First-principles data

Q: What does ωB97X-D3(BJ) give for the product complex of the gas-phase ligand exchange Ni(acac)2 + AlI3 → Ni(acac)I + Al(acac)I2 (triplet; acac: acetylacetonate)?
A: The r_Al–O (bond formed during the reaction) is 1.80 Å and the MBO(Al–O) for the bond formed during the reaction is 0.72.